Calculated properties

tantalum niobium vanadium nitride (Ta3NbV2N6) (P321, #150), ε_biax = -1.6% in the (0001) plane
functional: DFT (PBE)
calculated band gap: 0.00 eV

Ag4FCl3 (P4/mmm), +1% biaxial strain in the (110) plane
functional: DFT (PBEsol)
lattice constant a: 3.797 Å
lattice constant c: 10.54 Å
density: 6.084 g/cm³
mean distance to the nearest neighbour: 2.494 Å
shortest distance from F to its first shell of neighbours: 2.382 Å
longest distance from F to its first shell of neighbours: 2.382 Å

NaLaSn2O6 (P4/mmm)
functional: DFT (PBEsol)
remark: without LO-TO splitting
highest zone-center phonon: 760 cm⁻¹

gallium yttrium nitride (GaYN2) (P3m1, #156)
functional: hybrid DFT (HSE06)
calculated smallest direct gap: 2.353 eV

tantalum tungsten chromium nitride (Ta3W2Cr3N4) (P4mm, #99), at 6 gigapascals
functional: DFT (PBEsol)
density of states within about 0.4 eV of the Fermi level: 0.375 states/eV per atom

CaCu5-type LaNi5 (P6/mmm), +3% biaxial strain in the (11-20) plane, other dimensions held
functional: DFT (PBEsol)
remark: doubtful: the average over energy may be far from the value at the Fermi level itself, and can even change the other way
density of states within about 0.2 eV of the Fermi level: 1.081 states/eV per atom

TiGe2TaO6 (P4/mmm, #123)
functional: DFT (PBEsol)
formation energy: -1.99 eV per atom

TaN (tantalum nitride) (P63/mmc, #194)
functional: AM05
remark: doubtful
mean Fermi velocity: 4.910 10⁵ m/s